DFT results

[r2SCAN meta-GGA] (100) Y₁₅WAu₁₆ surface [Fm3̄m]: surface formation energy = 1.34 J m⁻²
[r2SCAN meta-GGA] (001) K₂AgVS₄ surface [Fddd]: surface formation energy = 0.15 J m⁻²
[r2SCAN meta-GGA] (103) TbMn₂Si₂ surface [I4/mmm]: surface formation energy = 1.50 J m⁻²
[r2SCAN meta-GGA] (110) AgCuZnSnTe₄ surface [I4̄]: surface formation energy = 0.37 J m⁻²
[r2SCAN meta-GGA] In28Ga3AlO48 [P-1], (1-11) surface: surface formation energy = 1.00 J m⁻²
[r2SCAN meta-GGA] Ag₂VO₂(AsO₄) [P1̄], (011̄) surface plane (remark: perhaps lowered by a distortion): surface formation energy = 0.31 J m⁻²
[r2SCAN meta-GGA] (100) AgAu₈ surface [I4/mmm]: surface formation energy = 1.02 J m⁻²
[r2SCAN meta-GGA] (101̄7) Nd₄Zr₃TiO₁₄ surface [R3̄m]: surface formation energy = 1.27 J m⁻²
[r2SCAN meta-GGA] Y2NiGaGe5 [Amm2], (113) surface, no spin: surface formation energy = 1.02 J m⁻²
[r2SCAN meta-GGA] (111) Ba₂Cu₂HfSe₅ surface [C2/m]: surface formation energy = 0.41 J m⁻²
[r2SCAN+rVV10] (120) α-PbO2-type ZnF₂ surface: surface formation energy = 0.83 J m⁻²
[r2SCAN meta-GGA] (121) ZnGaAlSe₄ surface [I4̄]: surface formation energy = 0.56 J m⁻²
[r2SCAN meta-GGA] (100) Ca₃Al₂O₆ surface [I4/mmm]: surface formation energy = 1.12 J m⁻²
[r2SCAN meta-GGA] SnN2 [Pa-3], (320) surface: surface formation energy = 1.81 J m⁻²
[r2SCAN meta-GGA] (107) Ta₄Nb₂W₃ surface [I4/mmm]: surface formation energy = 2.93 J m⁻²
[r2SCAN+rVV10] Cd2Sn2Sb3P [C2], (110) surface: surface formation energy = 0.61 J m⁻²
[r2SCAN meta-GGA] (011̄8) PuNi3-type YIr₃ surface: surface formation energy = 2.11 J m⁻²
[RPBE] (112̄0) CeCo₃Cu₂ surface [P6/mmm]: surface formation energy = 1.48 J m⁻²
[r2SCAN meta-GGA] MgCr2Se4 [Fd-3m], (311) surface: surface formation energy = 0.79 J m⁻²
[r2SCAN meta-GGA] (112̄0) Ba₃MgTaNbO₉ surface [P3m1]: surface formation energy = 1.23 J m⁻²
[optB86b-vdW] (0001) alpha-As surface: surface formation energy = 0.30 J m⁻²
[r2SCAN+rVV10] LaScPt [P4/nmm], (001) surface: surface formation energy = 1.16 J m⁻²
[r2SCAN+rVV10] In3SbS6 [P21/m], (100) surface: surface formation energy = 0.41 J m⁻²
[r2SCAN meta-GGA] (213̄1) LaMgPd surface [P6̄2m]: surface formation energy = 1.00 J m⁻²
[r2SCAN meta-GGA] (101̄2) Zr₅Sn₃O surface [P6₃/mcm]: surface formation energy = 1.42 J m⁻²
[r2SCAN meta-GGA] (010) Lu₁₂Y₁₁NbO₂₆(O₂)₁₁ surface [P1]: surface formation energy = 1.20 J m⁻²
[r2SCAN+rVV10] (230) MgCd₃Se₄ surface [Pmn2₁]: surface formation energy = 0.48 J m⁻²
[r2SCAN meta-GGA] (111) stannite Cu₂BeSnS₄ surface (remark: may be polar): surface formation energy = 0.54 J m⁻²
[r2SCAN+rVV10] (101) HfGeSe₃ surface [Pnma]: surface formation energy = 0.21 J m⁻²
[r2SCAN+rVV10] (100) ZrSn₂Se₄ surface [Pbam]: surface formation energy = 0.21 J m⁻²
[r2SCAN+U] (100) Mg₃Ni₃MnO₈ surface [C2/m]: surface formation energy = 2.28 J m⁻²
[r2SCAN meta-GGA] (110) LiNb₂O₅ surface [Cmcm]: surface formation energy = 0.84 J m⁻²